According to r2SCAN+D3(BJ)-ATM, N substituting for C in YAlCO (P63mc) (1 in 8) has an energy of substitution of -1.2 eV.

According to DFT-PBEsol, Ga substituting for In (site 1 of 3) in AuInBi (P3m1) (1 in 12) has an energy of substitution of 0.2 eV.